{"formula": "SnGe", "sg": "F-43m, #216", "case": "at 6 GPa", "xc": "PET-MAD-S 1.6 (machine-learned potential)", "enthalpy difference with respect to the Pmma structure [meV atom⁻¹]": -41.84}